{"compound": "CoOs2Au2Al4", "space_group": "Cmcm", "system": "face: (0 1 0)", "method": "r²SCAN", "surface energy of the lowest termination of (010) [J/m²]": 1.08, "work function of the lowest termination of (010) [eV]": 5.19}